First-principles data

Q: What does HSE06-D3(BJ)//r2SCAN+rVV10 give for the reaction O-H* + InCp → O-In* + CpH (first ligand exchange) on hydroxylated rutile SnO2(110) with 4.7 terminal OH and 4.7 bridging OH per nm² (surface cell area 1.29 nm²) (remark: not checked against measurements; a bond of the adsorbed molecule has already changed; its electronic state is in doubt; sensitive to the slab's thickness)?
A: The reactant adsorption energy (negative if bound) is -0.98 eV.

Q: What does HSE06-D3(BJ)//r2SCAN+rVV10 give for the reaction O-BEt2* + O3 → O-BEt(OOOEt)* (oxidant's insertion; following O-H* + BEt3 → O-BEt2* + C2H6; the grafted B is bonded to one O of the surface) on SiO2(101) surface (α-cristobalite) bearing 4.9 OH/nm² as single silanols (surface cell area 1.63 nm²) (remark: not checked against measurements; a state may be no true minimum; an electron probably moves on adsorption; the surface has already gained unpaired spins)?
A: The reactant adsorption energy (negative if bound) is -0.59 eV.

Task: estimate the r2SCAN+rVV10 result for the ligand transfer F* + TiCl4 → Cl* + TiFCl3, which hands Cl to a top Zr atom (originally bonded to 6 F; already with 2 Cl in place of as many F) on β-ZrF4(100) (1.54 nm² cell) (remark: not checked against measurements).
Answer: reactant adsorption energy before reaction (negative means binding) -0.85 eV

Task: estimate the RPBE//r2SCAN+rVV10 result for the reaction O-H* + ZnMe2 → O-ZnMe* + CH4 (first ligand exchange) on hydroxylated monoclinic HfO2(-111), with 2.3 terminal OH and 2.3 bridging OH per nm² (1.31 nm² surface cell) (remark: not checked against measurements; includes a rearrangement of the surface; the reference surface relaxed to a lower form).
Answer: E_ads before reaction (negative = bound) 0.34 eV

Task: estimate the HSE06-D3(BJ)//r2SCAN+rVV10 with a ωB97M-V cluster correction result for the reaction Ge2H6(g) → GeH3* + GeH3* (dissociative adsorption; GeH3 goes to the Ge atom and GeH3 to the Sn atom) at neighbouring atoms of two dimers in one row (bare Ge and bare Sn) on otherwise H-covered Ge(001) with a (2×1) reconstruction (surface cell area 2.56 nm²) (remark: not checked against measurements).
Answer: reactant adsorption energy (negative if bound) -0.65 eV and reaction energy from separated reactants to product -2.27 eV

Task: estimate the HSE06-D3(BJ)//r2SCAN+rVV10 result for the etch step (*Si)2(*SiCl)SiCl + H(g) → (*Si)(*SiCl)SiHCl + *Si• (H• breaking the Si-Si back bond) on mono-Cl-terminated Si(100)-(2×1) (one Cl bonded to each dimer atom) (surface unit cell of 1.18 nm²) (remark: not checked against measurements).
Answer: reactant adsorption energy before reaction (negative means binding) -0.03 eV and reaction energy relative to the separated reactants -0.82 eV

Q: What does rev-vdW-DF2//r2SCAN+rVV10 give for the ligand transfer F* + Al(CH3)3 → CH3* + AlF(CH3)2, which hands CH3 to a top Sc atom (originally bonded to 5 F) on fivefold site of ScF3(100) (surface unit cell of 1.62 nm²) (remark: not checked against measurements)?
A: The reactant adsorption energy before reaction (negative means binding) is -1.51 eV and the reaction energy from the separated reactants to the separated products is 0.69 eV.

Q: What does rev-vdW-DF2//r2SCAN+rVV10 give for the ligand transfer F* + Al(CH3)3 → CH3* + AlF(CH3)2, which hands CH3 to a top Hf atom (originally bonded to 6 F; already with 2 CH3 in place of as many F) on (100)-oriented HfF4 surface (surface unit cell of 1.52 nm²) (remark: not checked against measurements)?
A: The reactant adsorption energy before reaction (negative means binding) is -1.07 eV and the energy change of reaction at infinite separation of reactants and products, using the lowest-energy form of the surface found is 0.96 eV.

Q: What does RPBE//r2SCAN+rVV10 give for the etch step (*Ge)(*Si)(*SiH)GeH + HCl(g) → (*Ge)(*Si)GeHCl + *SiH2 (HCl breaking the Ge-Si dimer bond) on H-terminated Si0.5Ge0.5(100)-(2×1) with one H per dimer atom (initial d(Ge–H) = 1.54 Å, d(Ge–Si) = 2.40 and 2.46 Å, d(Ge–Ge) = 2.44 Å at the reacting Ge, cleaved bond 2.46 Å, cell area 1.22 nm²) (remark: not checked against measurements; one random arrangement of the alloy)?
A: The E_ads of the reactant (negative if bound) is 0.13 eV and the product energy relative to the separated reactants is -0.24 eV.

Task: estimate the r2SCAN+rVV10 result for the reaction O-H* + Ti(NMe2)4 → O-Ti(NMe2)3* + HNMe2 (first ligand exchange) on 4H-SiC(0001), with one OH on each top Si atom (0.98 nm² cell) (remark: not checked against measurements; on the hexagonally stacked one of this polytype's two terraces).
Answer: reactant adsorption energy (negative if bound) -0.74 eV, reaction energy from separated reactants to separated products -1.03 eV and E(adsorbed products) − E(separated reactants), before desorption -0.81 eV

Task: estimate the RPBE//r2SCAN+rVV10 result for the etch step *NH + HF(g) → F (on 1 Ga) + *NH-H (HF splitting its H-F bond) on (10-10) surface of GaN with one OH bonded to each outermost gallium atom and one H to each outermost nitrogen atom (0.99 nm² supercell) (remark: not checked against measurements).
Answer: E_ads of the reactant (negative if bound) -0.43 eV and product energy relative to the separated reactants 1.36 eV

Task: estimate the rev-vdW-DF2//r2SCAN+rVV10 result for the reaction S-H* + Si2Cl6 → S-Si(SiCl3)Cl2* + HCl (first ligand exchange; SiCl3 = trichlorosilyl) on zinc-blende ZnS(110) bearing a full H2S layer (one per top Zn) that is one-third dissociated to SH and H (surface cell area 1.22 nm²) (remark: not checked against measurements; the reference surface relaxed to a lower form).
Answer: reactant adsorption energy (negative if bound) -0.43 eV, reaction energy from separated reactants to separated products -0.09 eV, reaction energy for the lowest-energy site found, between separated reactants and separated products -0.25 eV, E(adsorbed products) − E(separated reactants), before desorption -0.37 eV and E_des (product) 0.28 eV